1. CaBe2Ge2 (space group P4/nmm), neutral Be vacancy (4-fold site), 30-atom cell: PBEsol average outward breathing displacement of the defect's nearest neighbours -0.040 Å, maximum host-atom displacement 0.082 Å
2. GeO₈SiTh₂ (space group I-4m2), neutral Si vacancy defect, supercell size: 48 atoms: r²SCAN average outward breathing displacement of the defect's nearest neighbours 0.078 Å, maximum host-atom displacement 0.102 Å